Computed values

| Formula | Symmetry | Case | Theory | Remark | Result |
|---|---|---|---|---|---|
| niobium molybdenum silicide NbMo2Si6 | #21 | neutral Si vacancy defect (next to 4 Mo, 1 Nb and 5 Si), 36-atom simulation cell | DFT-PBEsol | - | average DOS within approximately ±0.4 eV of the Fermi level 0.376 states/eV per atom |
| calcium nickel phosphide Ca2Ni3P4 | #115 | neutral Ni vacancy defect (site 2 of 3), 36-atom supercell, elemental reference states | DFT-PBEsol | - | E_form 1.40 eV |
| nickel aluminum phosphide NiAlP | #216 | (110) facet, 11.5 Å thick | DFT-r2SCAN | - | mean nearest-neighbor separation 2.312 Å; distance between the top and bottom atomic planes of the slab 9.760 Å; shortest nearest-neighbor distance 2.259 Å |
| Ti3Zr2C4N | #71 | - | PET-OMat-S (machine-learned potential) | - | E_form -1.04 eV per atom |
| TaV2Ru intermetallic | #216 | neutral Ta vacancy defect, 32-atom simulation cell | DFT-HSE06 | - | average DOS within approximately ±0.4 eV of the Fermi level 0.600 states/eV per atom |
| barium copper silicide BaCuSi | #129 | (100) facet, 8.3 Å thick | r2SCAN+SOC | doubtful: it includes the strain energy of another functional's geometry | γ_surf 0.73 J m⁻² |
| Zn3MgSeSTe2 | #5 | - | optPBE-vdW | - | atomic volume 26.7 Å3/atom |
| tetragonal SrCsCl3 | - | (100) facet, 11.6 Å thick | HSE12s | - | calculated direct band gap 6.025 eV |